DFT results

Within HSE06 hybrid DFT, Ta₃TiC₄ [Pm3̄m] is found to have an atomic volume of 10.8 Å³/atom.